When As on Ga's site with added H near the interface of Al2O3 on cation-terminated In0.5Ga0.5As(001) (3.1 Å into the In0.5Ga0.5As from interface 1, the upper cation-terminated (001) face of In0.5Ga0.5As against Al2O3) is calculated with DFT-r2SCAN (remark: one site in one model; shallow levels aren't counted; the passivant doesn't stay bonded at the defect), the equilibrium defect charge state across the full band gap of In0.5Ga0.5As is 1 e.